With MACE-MPA-0 (machine-learned potential), we obtain for a bismuth-for-titanium substitution (BiTi) (3-fold site) in ordered TiMoS3.5Te0.5 (P3m1) (1/8 substitution) (remark: doubtful: it includes the strain energy of another functional's geometry) a substitutional energy of 3.61 eV.

Calculations on the (11-20) face of NbAu2 (P6/mmm) (11.6 Å slab) with r2SCAN+SOC yield a calculated energy gap of 0.00 eV.

With HISS, we obtain for RbCdGeAs2 (P-1) a calculated energy gap of 1.56 eV.

Calculations on a neutral Al-on-Mn antisite in Zr2MnIr2NiAl2 (P-4m2) (32-atom cell) with r2SCAN yield an average displacement of first-nearest-neighbor atoms away from the defect site of 0.078 Å and a maximum atomic displacement in the host lattice of 0.088 Å.

Calculations on V4ZnAlC2 (P-6m2) with HSE06 yield a density of states N(E) averaged over approximately E_F ± 0.2 eV of 0.452 states/eV per atom.

Calculations on Ti4MoSi3 (Cmmm) with r2SCAN yield a unit-cell edge length a of 5.639 Å, a lattice constant b of 11.63 Å and a cell parameter along the c axis of 3.593 Å.

With r2SCAN, we obtain for an arsenic-for-tellurium substitution (AsTe) (site 1 of 4) in MgBeCd2Te4 (P1) (1/16 substitution) a unit-cell edge length a of 4.367 Å, a lattice constant b of 7.725 Å, a cell parameter along the c axis of 7.734 Å, a mean distance between the dopant and the closest atom of 2.216 Å and a relative change in mean atomic volume of -1.809 %.

Calculations on a manganese-for-tungsten substitution (MnW) in 2H-WTe2 (1/8 substitution) with r2SCAN+rVV10 yield a unit-cell edge length a of 3.556 Å, a cell parameter along the c axis of 14.18 Å, an average of the 6 shortest interatomic distances from the doping site of 2.729 Å and a relative change in mean atomic volume of 0.750 %.

Calculations on a tungsten-for-zirconium substitution (WZr) (site 3 of 3) in HfZr5P6 (C2/m) (1/15 substitution) with HISS yield a density of states N(E) averaged over approximately E_F ± 0.4 eV of 0.392 states/eV per atom.

Calculations on a strontium-for-barium substitution (SrBa) in BaYAgTe3 (Cmcm) (1/6 substitution) with r2SCAN yield a substitutional energy of 0.48 eV.

With HSE06, we obtain for the (110) face of Hf5Fe4Zn (P4/mmm) (4.4 Å slab) a calculated energy gap of 0.00 eV.

With HSE06, we obtain for a sulfur-for-phosphorus substitution (SP) (site 2 of 3) in ordered AlP0.6As0.4 (Cm) (1/15 substitution) a calculated largest spacing between adjacent energy levels near the Fermi level of 2.078 eV and a calculated E_LUMO − E_HOMO of 0.000 eV.

With PBEsol, we obtain for a neutral palladium vacancy defect (VPd) in TiPt9Pd2 (P4/mmm) (24-atom supercell, elemental reference states) a formation enthalpy of 1.00 eV.

With r2SCAN, we obtain for a lead-for-copper substitution (PbCu) in CaCu2O3 (Pmmn) (1/16 substitution) (remark: doubtful) a substitutional energy of 0.38 eV.

Calculations on a neutral antimony-on-gallium antisite defect (SbGa) (site 3 of 3) in Ga6AsSb5 (C2) (36-atom supercell, elemental reference states) with r2SCAN+SOC (remark: doubtful: it includes the strain energy of another functional's geometry) yield a formation enthalpy of 2.04 eV.

Calculations on the (100) face of CsSbF4 (C2) (11.3 Å slab) with LDA yield an electron affinity of 2.82 eV.

With HSE06, we obtain for the (001) face of CsHg2GaTe4 (I222) (9.4 Å slab) an ionisation energy of 5.81 eV.

Calculations on a nanosheet of VPtSe4 with GAM (remark: doubtful) yield an electron affinity of 4.55 eV.

With rev-vdW-DF2, we obtain for a nanosheet of ordered GaSe0.5S0.5 (P-3m1) (number of layers: 1) (remark: doubtful) an electron affinity of 3.98 eV.

With HISS, we obtain for the (11-20) face of KCuTe (P-6m2) (19.7 Å slab) (remark: doubtful: it includes the strain energy of another functional's geometry) a surface energy of 0.37 J/m2.

Calculations on ordered Mg2Hf0.5Zr0.5Pb (P4/mmm) with PBEsol yield a density of states N(E) averaged over approximately E_F ± 0.4 eV of 0.506 states/eV per atom and an E_mix (ref. Mg2HfPb and Mg2ZrPb, both P4/mmm) of -0.076 meV/atom.

With r2SCAN, we obtain for a (100) film of NbIr2Cu (about 8 Å thick ({110} on the underlying tetragonal axes), with Zn for the outermost Cu) a calculated energy gap of 0.00 eV.

With PBEsol, we obtain for the (110) face of CoCu3Al4 (P4/mmm) (4.1 Å slab) a density of states N(E) averaged over approximately E_F ± 0.2 eV of 0.485 states/eV per atom and a max. atomic spin moment m_s of 0.562 μ_B.

With MACE-MPA-0 (machine-learned potential), we obtain for Os substituting for Ru in MgRuIn2 (Cmcm) (1 in 6) a substitutional energy of 0.84 eV.

With r2SCAN, we obtain for the (100) surface of Cs2HfCl4Br2 (C2/m) (12.7 Å film) an ionisation energy of 6.35 eV.

Calculations on the (010) face of Pb2CdS2Se (P1) (8.4 Å slab) with GAM yield a calculated energy gap of 1.29 eV.

With HSE12s, we obtain for the (001) face of GdVO4 (I41/a) (11.3 Å slab) a net magnetic moment μ of 1.17 μB/atom.

With r2SCAN+rVV10, we obtain for the (0001) surface of Ni3S2 (R32) (4.7 Å film) an E_vac − E_F of 5.42 eV.

Calculations on the (110) face of Sr2OsH6 (Fm-3m) (10.7 Å slab) with AM05 (remark: doubtful: it includes the strain energy of another functional's geometry) yield a surface energy of 0.75 J/m2.

Calculations on a (100) surface slab of PtSiS (~9 Å thick, outermost S replaced by Te) with r2SCAN yield an electron affinity of 4.56 eV.

Calculations on a neutral Cd vacancy (site 3 of 3) in Pb4Cd3S5Te2 (P1) (28-atom cell, from the pure elements) with HSE06 (remark: doubtful: it includes the strain energy of another functional's geometry) yield a formation enthalpy of 2.34 eV.

Calculations on a tin-for-arsenic substitution (SnAs) in CaPd2PAs (I4mm) (1/9 substitution) with r2SCAN yield a density of states N(E) averaged over approximately E_F ± 0.4 eV of 0.391 states/eV per atom.